Relaxed structures from a DFT study of interstitial O near the interface of SiO2 on the polar faces of GaN

They can include metastable forms and reference structures, such as a clean host or a free molecule. Learned potentials proposed many of the starting structures, and made any amorphous part.

A periodic cell (Ga158H12N150O147Si66), relaxed in HSE06:
533
Lattice="11.0371 11.4701 0 -11.9201 11.4701 0 0.483 -0.349 25.1699" pbc="T T T"
N -9.166 8.863 0.441
N 2.31 8.859 0.447
N -3.014 7.217 0.514
N -3.455 18.687 0.51
N -6.878 11.13 0.619
N 4.599 11.124 0.616
N -2.092 4.196 0.705
N 3.229 5.745 0.729
N 0.124 6.493 0.728
N -6.061 8.026 0.695
N 5.415 8.021 0.699
N -2.532 15.667 0.708
N 5.812 16.361 0.747
N 2.791 17.214 0.715
N -0.311 17.963 0.718
N -0.763 9.577 0.833
N 0.578 14.948 0.848
N -5.667 16.364 0.756
N -1.202 21.05 0.824
N -1.161 1.202 0.91
N 1.015 3.482 0.857
N -3.754 10.369 0.861
N 7.724 10.364 0.852
N -10.023 11.946 0.855
N 1.456 11.941 0.852
N -1.602 12.672 0.912
N -4.721 13.412 0.911
N 6.761 13.405 0.904
N -7.802 14.205 0.978
N 3.678 14.198 0.967
Ga -7.398 9.363 1.224
Ga 4.078 9.358 1.228
Ga -1.655 19.221 1.246
Ga -3.46 5.445 1.266
Ga 1.886 7.074 1.274
Ga -1.219 7.749 1.26
Ga -4.274 8.561 1.33
Ga 7.202 8.559 1.326
Ga -10.441 10.103 1.316
Ga 1.036 10.099 1.321
Ga -3.9 16.916 1.269
Ga 1.451 18.545 1.263
Ga -2.497 2.445 1.439
Ga 2.767 4.006 1.444
Ga -0.352 4.751 1.368
Ga 5.003 6.213 1.384
Ga -5.157 11.6 1.399
Ga 6.321 11.594 1.393
Ga -8.195 12.368 1.363
Ga 3.283 12.362 1.361
Ga -2.939 13.914 1.44
Ga 2.333 15.475 1.431
Ga -0.785 16.222 1.357
Ga 4.564 17.685 1.371
Ga 0.567 1.716 1.501
Ga -2.017 10.903 1.5
Ga 9.46 10.902 1.492
Ga 0.128 13.184 1.498
Ga -6.036 14.672 1.54
Ga 5.444 14.667 1.525
N -1.226 7.787 3.247
N -7.379 9.332 3.222
N 4.097 9.322 3.228
N 1.47 18.53 3.244
N -1.654 19.26 3.231
N -0.331 4.733 3.324
N -3.415 5.507 3.255
N -6.484 6.268 3.31
N 4.989 6.262 3.326
N 1.9 7.056 3.256
N -4.284 8.55 3.281
N 7.191 8.546 3.277
N -10.447 10.083 3.276
N 1.027 10.077 3.283
N -8.236 12.374 3.34
N 3.243 12.366 3.337
N -0.756 16.205 3.311
N -3.854 16.977 3.262
N 0.585 1.688 3.42
N -2.523 2.448 3.39
N 2.767 3.987 3.376
N -2.056 10.857 3.422
N 9.421 10.856 3.413
N -5.163 11.607 3.357
N 6.314 11.598 3.35
N 0.148 13.155 3.417
N -2.964 13.916 3.391
N 5.434 14.67 3.437
N 2.338 15.457 3.362
N -6.049 14.678 3.454
Ga 0.119 6.532 3.904
Ga -2.97 7.272 3.936
Ga -6.059 8.061 3.921
Ga 5.419 8.055 3.932
Ga -9.122 8.828 3.926
Ga 2.353 8.824 3.935
Ga -0.732 9.55 3.947
Ga -2.525 15.718 3.947
Ga 2.784 17.25 3.942
Ga -0.308 18.006 3.891
Ga -3.398 18.753 3.917
Ga -1.168 21.026 3.936
Ga -1.188 1.179 4.023
Ga 0.999 3.484 4
Ga -2.103 4.25 3.963
Ga -5.158 5.007 3.976
Ga 3.214 5.778 3.955
Ga -3.838 10.328 3.974
Ga 7.641 10.323 3.97
Ga -6.929 11.092 3.965
Ga 4.549 11.083 3.964
Ga -10.005 11.859 3.962
Ga 1.475 11.854 3.965
Ga -1.625 12.651 4.025
Ga -4.725 13.387 4.02
Ga 6.754 13.378 4.008
Ga -7.836 14.163 4.01
Ga 3.651 14.156 3.998
Ga 0.573 14.951 3.986
Ga -5.598 16.481 3.994
N 0.992 3.467 5.931
N -2.109 4.249 5.912
N -5.168 5.006 5.922
N 3.219 5.764 5.9
N 0.119 6.526 5.875
N -2.974 7.284 5.897
N 5.432 8.04 5.908
N -6.047 8.057 5.892
N -9.116 8.838 5.887
N 2.356 8.829 5.897
N -0.727 9.562 5.9
N -3.84 10.335 5.929
N 7.642 10.323 5.924
N -6.924 11.1 5.928
N 4.552 11.082 5.927
N -10.021 11.862 5.913
N 1.461 11.852 5.917
N 6.739 13.384 5.942
N 3.651 14.159 5.946
N 0.583 14.929 5.912
N -2.511 15.716 5.891
N 2.801 17.237 5.886
N -0.294 18.003 5.862
N -3.386 18.774 5.87
N -1.157 21.046 5.883
N -1.626 12.642 5.971
N 9.846 12.637 5.968
N -4.744 13.405 5.958
N -7.845 14.174 5.959
N -5.601 16.486 5.959
Ga -0.336 4.736 6.53
Ga 1.894 7.043 6.5
Ga -1.212 7.798 6.533
Ga -2.058 10.827 6.542
Ga 9.422 10.821 6.54
Ga -8.267 12.367 6.549
Ga -2.972 13.935 6.532
Ga 8.5 13.925 6.534
Ga 5.427 14.688 6.549
Ga 2.331 15.465 6.545
Ga -0.731 16.208 6.509
Ga -3.824 16.997 6.518
Ga 1.484 18.516 6.496
Ga -1.618 19.281 6.52
Ga 0.594 1.675 6.564
Ga 2.741 3.997 6.565
Ga -3.423 5.516 6.588
Ga -6.484 6.277 6.565
Ga 4.969 6.267 6.59
Ga 7.2 8.543 6.563
Ga -4.287 8.557 6.567
Ga -7.356 9.319 6.569
Ga 4.12 9.304 6.582
Ga -10.451 10.091 6.565
Ga 1.02 10.083 6.572
Ga -5.158 11.614 6.575
Ga 6.32 11.597 6.563
Ga 3.219 12.361 6.551
Ga 0.165 13.147 6.56
Ga -6.069 14.697 6.572
N 1.868 7.064 8.426
N -0.654 16.18 8.446
N -3.442 17.09 8.421
N 1.525 18.522 8.422
N 0.6 1.664 8.522
N 2.688 4.001 8.51
N -0.353 4.716 8.474
N -6.471 6.275 8.527
N 4.864 6.266 8.545
N -1.236 7.808 8.486
N 7.212 8.535 8.528
N -4.281 8.567 8.531
N -7.336 9.319 8.543
N -10.432 10.106 8.538
N 1.017 10.092 8.547
N -2.041 10.814 8.491
N 9.439 10.808 8.491
N -5.15 11.628 8.531
N 6.327 11.6 8.518
N -8.292 12.344 8.499
N 3.212 12.36 8.501
N 0.178 13.138 8.518
N -2.995 13.931 8.461
N 8.48 13.923 8.46
N -6.145 14.657 8.516
N 5.422 14.695 8.495
N 2.329 15.474 8.483
N -1.55 19.336 8.464
N -3.447 5.514 8.552
N 4.141 9.291 8.558
Ga 0.115 6.526 9.002
Ga -1.644 12.64 9.007
Ga 9.82 12.64 9.01
Ga -0.241 18.002 8.991
Ga -2.118 4.22 9.126
Ga 2.332 8.797 9.139
Ga -6.925 11.134 9.122
Ga 4.553 11.115 9.118
Ga 6.728 13.41 9.124
Ga -7.938 14.142 9.075
Ga 3.637 14.184 9.053
Ga -2.378 15.642 9.109
Ga 1.91 20.271 9.131
Ga 0.946 3.453 9.193
Ga 3.099 5.792 9.188
Ga -2.978 7.289 9.196
Ga -6.01 8.027 9.199
Ga 5.48 7.975 9.223
Ga -0.731 9.546 9.203
Ga 7.674 10.336 9.159
Ga -3.803 10.35 9.163
Ga -10.02 11.863 9.227
Ga 1.474 11.861 9.22
Ga -4.762 13.445 9.151
Ga 0.605 14.919 9.179
Ga 5.828 16.452 9.235
Ga 2.797 17.241 9.165
Ga -3.28 18.882 9.203
Ga -1.126 21.052 9.207
Ga -6.116 16.325 9.447
O -4.457 17.023 9.435
N 0.194 6.519 10.867
N 9.782 12.649 10.885
N -1.686 12.659 10.883
N 3.551 14.22 10.934
N -0.206 17.993 10.856
N -7.963 14.203 10.961
N -2.534 15.67 11.031
N -2.136 4.204 11.063
N 3.175 5.766 11.115
N 2.368 8.8 11.087
N -3.738 10.373 11.11
N 7.737 10.364 11.107
N -6.947 11.149 11.103
N 4.534 11.139 11.1
N -4.811 13.44 11.097
N 6.679 13.42 11.071
N 2.796 17.235 11.086
N 1.938 20.273 11.08
N 0.874 3.423 11.217
N -2.981 7.272 11.175
N 5.483 8.023 11.239
N -5.992 8.05 11.219
N -0.692 9.487 11.24
N 0.474 14.901 11.199
N 5.772 16.421 11.248
N -3.362 18.785 11.17
N -1.115 20.967 11.245
N -10.007 11.869 11.28
N 1.489 11.875 11.277
N -5.863 16.372 11.414
Ga -7.346 9.338 11.461
Ga 4.133 9.326 11.454
Ga -0.395 4.842 11.609
Ga -0.805 16.318 11.599
Ga -3.955 16.92 11.609
Ga 0.418 1.565 11.707
Ga -1.147 7.602 11.666
Ga -1.94 10.914 11.669
Ga 9.536 10.902 11.666
Ga -5.12 11.632 11.692
Ga 6.355 11.623 11.688
Ga -8.2 12.49 11.736
Ga 3.308 12.511 11.725
Ga -0.002 13.05 11.679
Ga -3 13.9 11.653
Ga 8.472 13.881 11.654
Ga 5.276 14.583 11.716
Ga -1.545 19.068 11.687
Ga 2.691 3.987 11.794
Ga -3.467 5.449 11.768
Ga 1.857 7.01 11.789
Ga -6.245 14.54 11.827
Ga 2.289 15.468 11.777
Ga 1.464 18.469 11.765
Ga -4.212 8.626 11.88
Ga 7.279 8.61 11.883
Ga 1.091 10.036 11.915
Ga 0.658 21.5 11.916
Ga 4.843 6.272 12.048
Ga 4.474 17.737 11.953
O -0.868 6.036 13.062
O -1.273 17.511 13.051
O -0.975 11.793 13.171
O 10.515 11.817 13.175
O -7.1 13.475 13.242
O 4.418 13.521 13.199
H 2.725 3.935 13.326
H 1.637 6.972 13.303
H 2.312 15.419 13.306
H 1.247 18.413 13.28
O -5.287 11.317 13.433
O 6.204 11.335 13.433
O -2.988 13.456 13.407
O 8.503 13.475 13.418
O -3.751 16.789 13.43
O -3.308 5.304 13.558
O -4.085 8.958 13.671
O 7.38 8.959 13.671
O -9.997 9.77 13.661
O 1.456 9.769 13.662
O 4.339 17.86 13.778
O 4.708 6.472 13.851
Si -2.105 12.401 14.235
Si 9.375 12.408 14.241
Si -2.367 17.046 14.178
Si -1.894 5.577 14.251
Si -4.417 10.373 14.393
Si 7.063 10.377 14.388
O -2.996 11.135 14.74
O 8.495 11.128 14.722
Si -7.012 13.871 14.84
Si 4.477 13.892 14.804
O -5.92 15.089 14.882
O 5.584 15.094 14.888
O -1.848 15.721 14.929
O 2.706 19.543 14.927
O -1.361 4.253 14.984
O 3.013 8.054 15.047
Si -9.107 9.487 14.955
Si 2.331 9.511 14.972
O -7.947 10.631 14.992
O 3.547 10.597 14.952
Si 3.479 18.138 15.115
Si 3.846 6.685 15.194
O -2.37 18.288 15.222
O -1.886 6.822 15.284
O 3.023 14.381 15.316
O 2.366 16.955 15.31
O 2.779 5.456 15.357
O -1.345 13.164 15.437
O -8.459 14.354 15.362
O -0.92 1.68 15.467
O 0.493 15.016 15.649
O 0.946 3.49 15.719
O -5.384 10.244 15.7
O 6.101 10.263 15.7
O 4.932 12.662 15.732
O -6.517 12.658 15.768
Si -1.069 14.696 15.899
Si 2.013 15.498 15.912
Si -0.621 3.199 15.951
Si 2.455 3.999 15.966
O -4.125 5.813 16.043
Si -6.749 11.066 15.994
Si 4.72 11.07 15.969
O -4.607 17.299 15.994
Si -5.192 15.776 16.162
Si 6.308 15.762 16.176
O 1.468 9.696 16.309
O 1.059 21.025 16.3
Si -3.45 18.394 16.403
O -6.701 6.766 16.529
Si -2.984 6.921 16.453
O 4.722 6.782 16.594
O -3.323 8.492 16.692
O 8.157 8.501 16.654
O 7.428 14.74 16.719
O -4.062 14.764 16.701
O -1.033 9.869 16.864
O -1.449 21.312 16.858
O -6.335 15.906 17.305
O 5.157 15.895 17.311
O -1.609 14.825 17.438
O -1.167 3.332 17.486
O 2.601 4.087 17.549
Si -2.501 9.636 17.51
Si 0.441 9.62 17.519
Si 8.992 9.623 17.488
O -7.232 10.786 17.509
O 4.224 10.79 17.481
O 2.138 15.575 17.499
Si 0.024 21.044 17.509
O -3.429 10.945 17.698
O 8.088 10.951 17.684
O -2.849 17.902 17.822
Si 5.233 5.915 17.885
O -2.386 6.438 17.875
Si 4.807 17.389 17.851
Si -3.129 14.666 18.029
Si -2.694 3.181 18.061
O 0.52 8.177 18.279
O 0.071 19.623 18.306
O -10.602 10.781 18.526
O 0.83 10.807 18.564
O -4.902 6.41 18.691
O 6.578 6.406 18.694
O -3.363 13.277 18.801
O 8.102 13.266 18.834
Si 2.712 4.846 18.949
Si 2.28 16.317 18.906
O 3.591 17.275 18.9
O 4.043 5.776 18.963
O -2.113 9.211 19.03
O 9.346 9.173 19.008
Si -7.06 11.289 19.036
Si 4.415 11.272 19.014
Si -3.939 11.785 19.001
Si 7.544 11.763 18.992
Si -3.803 17.421 19.043
O -3.156 4.339 19.105
Si -3.371 5.948 19.068
O 5.956 11.722 19.147
O -3.583 15.814 19.087
O 1.43 5.802 19.2
O -5.525 11.757 19.182
O 0.993 17.25 19.205
O -7.959 12.619 19.277
O 3.523 12.602 19.274
Si 0.965 7.306 19.576
Si 0.54 18.752 19.592
O 2.451 15.104 19.938
O 2.841 3.635 19.99
O -7.474 10.046 20.016
O 4.006 10.03 19.997
Si -10.752 11.301 20.06
Si 0.722 11.329 20.097
O 2.242 8.039 20.233
O 1.828 19.486 20.231
O 1.63 1.362 20.305
O -3.344 11.095 20.346
O 8.124 11.057 20.336
O 1.193 12.861 20.316
Si -8.821 13.549 20.299
Si 2.675 13.552 20.286
Si -2.07 10.113 20.381
Si 9.406 10.084 20.352
O -3.318 18.077 20.426
O -2.903 6.609 20.456
O 10.667 11.081 20.476
O -0.28 7.157 20.625
O -0.805 11.099 20.55
O -0.695 18.6 20.651
Si -8.625 9.35 20.934
Si 2.853 9.36 20.935
O -9.836 10.413 21.042
O 1.668 10.449 21.058
Si -1.737 7.366 21.287
Si -2.163 18.821 21.283
O -2.047 8.945 21.482
O -2.463 20.403 21.468
O -7.964 13.648 21.662
O 3.527 13.656 21.652
O 4.913 11.513 22.349
O -6.565 11.517 22.356
O -8.238 8.915 22.456
O 3.242 8.912 22.453
O -1.832 6.762 22.813
Si -7.087 12.955 22.808
Si 4.392 12.953 22.801
O -2.282 18.219 22.806
O -5.751 8.97 23.424
O 5.726 8.964 23.428
O 4.937 4.5 23.51
O -0.416 4.612 23.549
O 1.138 7.649 23.527
O 4.499 15.971 23.494
O 0.693 19.125 23.527
O -1.679 2.243 23.62
O -3.106 4.42 23.643
O 2.341 5.043 23.578
O -5.879 13.728 23.571
O -2.12 13.713 23.624
O 5.598 13.724 23.568
O -0.855 16.081 23.551
O 1.904 16.521 23.56
O 1.128 1.183 23.746
O -4.501 6.574 23.662
O 6.973 6.57 23.664
O 0.685 12.646 23.744
O -3.549 15.891 23.651
O 4.273 6.925 23.822
O 8.321 8.639 23.838
Si 2.311 8.696 23.784
Ga -5.868 10.709 23.795
O -1.566 10.654 23.846
Ga 5.607 10.705 23.79
O 9.912 10.657 23.839
O -4.125 11.23 23.828
O 7.352 11.225 23.82
O 3.84 18.396 23.815
Si 1.866 20.172 23.783
Ga 0.779 5.901 23.938
Si -2.948 7.058 23.945
O -3.163 8.643 23.852
O -9.799 10.208 23.879
O 1.68 10.2 23.88
O 3.259 12.521 23.947
Ga 0.341 17.373 23.928
Si -3.393 18.524 23.94
O -8.216 12.524 23.958
Ga -5.309 15.484 23.972
Ga 6.17 15.482 23.963
Ga -0.617 0.897 24.105
Si -1.677 3.779 24.051
Si 3.787 5.392 24.104
Si -5.735 7.569 24.097
Si 5.738 7.564 24.102
Ga -1.06 12.366 24.106
Si -2.118 15.25 24.054
Si 3.351 16.865 24.089
Si -3.03 10.174 24.264
Si 8.449 10.171 24.255
Si 1.885 11.749 24.264
Si -9.593 11.756 24.268
H 1.51 3.079 25.006
H -0.337 9.35 24.989
H 7.216 13.019 25.05
H 1.072 14.54 24.997
H -0.775 20.826 24.98
H -4.271 13.028 25.057
H -7.238 13.873 25.134
H 4.242 13.86 25.123
